## Sr2Au4In2Ga [I4/mmm]
r²SCAN results
nearest neighbours (Au–Ga): 2.56 Å
nearest neighbours (In–Ga): 2.85 Å
nearest neighbours (Sr–Au): 3.33 Å

## V2Si [Pnma]
r²SCAN results
mean Bader basin volume (V): 11.0 Å³
mean Bader basin volume (Si): 16.8 Å³

## CdHPO3 [R-3]
r²SCAN results
shear modulus: 24.1 GPa
Young's modulus: 64.6 GPa
Poisson ratio: 0.34
density: 4.29 g/cm³
hydrostatic bulk modulus: 67.4 GPa
universal anisotropy index: 0.60

## Al4InZn3Sr2 [P-4m2]
r²SCAN results
electrons per atom (filled shells, Zn 3d): 9.9
band centre from the Fermi level (filled shells, Zn 3d): -7.47 eV
electrons per atom (filled shells, In 5s): 1.1
band centre from the Fermi level (filled shells, In 5s): -6.31 eV
electrons per atom (filled shells, In 5p): 2.6
band centre from the Fermi level (filled shells, In 5p): -3.23 eV

## Tl2SnClF5 [I4mm]
r2SCAN+rVV10 results
formation energy: -2.2 eV/atom

## NbTiCAs [P63mc]
r²SCAN results
mean Bader basin volume (Ti): 9.0 Å³
mean Bader basin volume (Nb): 12.5 Å³
mean Bader basin volume (C): 12.9 Å³
mean Bader basin volume (As): 20.6 Å³

## Pu3CaRb4O12 [Im-3m]
r²SCAN results
nearest neighbours (Pu–O): 1.92 Å
nearest neighbours (Ca–O): 2.38 Å
nearest neighbours (Rb–O): 3.04 Å

## GaInMgTe4 [I-4]
HSE results
theoretical least direct gap: 2.16 eV
theoretical band gap with spin-orbit coupling: 1.85 eV
theoretical least direct gap with spin-orbit coupling: 1.85 eV

## Au4Ag4Pd [I4/mmm]
r²SCAN results
plasma frequency: 6.41 eV
rms Fermi velocity: 10.7 ×10⁵ m/s
resistivity times mean free path: 13.6 ×10⁻¹⁶ Ω m²
lowest plasma frequency: 5.51 eV
highest plasma frequency: 6.82 eV
resistivity times mean free path along best axis: 12.2 ×10⁻¹⁶ Ω m²

## Zn3Pd [Pmmn]
r²SCAN results
mean Bader basin volume (Pd): 17.6 Å³
mean Bader basin volume (Zn): 12.6 Å³

## Zn2NCl [I-42d]
r2SCAN shifted to the HSE06 gap results
refractive index at long wavelengths: 2.07
electronic permittivity: 4.29
refractive index at 589 nm: 2.14
birefringence at long wavelengths: 0.048
birefringence at 589 nm: 0.059
Abbe number: 20

## Bi4V2O11 [P21]
r²SCAN results
energy above hull: 58 meV/atom
cohesive energy: 4.75 eV/atom
density: 6.43 g/cm³
formation energy with spin-orbit coupling: -1.722 eV/atom

## IrCo3 [Pm-3m]
r²SCAN results
permittivity at 633 nm (ε1): -7.3
permittivity at 633 nm (ε2): 28

## C9H5O5Re [P-1]
r2SCAN + spin-orbit coupling results
valence spin splitting: 0.00 meV
valence spin splitting coefficient α: 0.00 eV Å
conduction spin splitting: 0.00 meV
conduction spin splitting coefficient α: 0.00 eV Å

## Mg3CaSr2 [P4/mmm]
r²SCAN results
mean Bader basin volume (Sr): 25.6 Å³
mean Bader basin volume (Ca): 18.8 Å³
mean Bader basin volume (Mg): 46.9 Å³

## GaIn3La12 [P4/mmm]
r²SCAN results
electrons per atom (filled shells, In 5p): 2.1
band centre from the Fermi level (filled shells, In 5p): -1.20 eV
electrons per atom (filled shells, Ga 4s): 1.2
band centre from the Fermi level (filled shells, Ga 4s): -5.63 eV
electrons per atom (filled shells, Ga 4p): 2.1
band centre from the Fermi level (filled shells, Ga 4p): -1.18 eV